With DFT-PBEsol, we obtain for the point defect v<sub>I</sub><sup>0</sup> (6-fold site) in Cs<sub>2</sub>CuAuI<sub>6</sub> (I4/mmm, no. 139) (30-atom supercell, elemental reference states) a formation energy E<sub>f</sub> of 1.08 eV. With HSE12, we obtain for a (100) slab of Na<sub>3</sub>GaI<sub>4</sub> (I4/mmm, no. 139) (6.4-Å-thick slab) a calculated lowest direct bandgap of 3.769 eV. Calculations on Li<sub>4</sub>CaSb<sub>2</sub> (R-3m, no. 166) with DFT-PBEsol yield a second-order elastic constant C<sub>13</sub> of 11.10 GPa, a second-order elastic constant C<sub>33</sub> of 65.24 GPa, a second-order elastic constant C<sub>44</sub> of 21.70 GPa, an isotropic Poisson ratio (VRH) of 0.173, a polycrystalline longitudinal sound velocity of 4.509 km s⁻¹ and a v<sub>t</sub> (polycrystal) of 2.835 km s⁻¹. Calculations on a (11-20) slab of RuCo<sub>3</sub>Cu (R3m, no. 160) (7.6-Å-thick slab) with DFT-PBEsol yield a specific surface energy of 2.60 J/m2.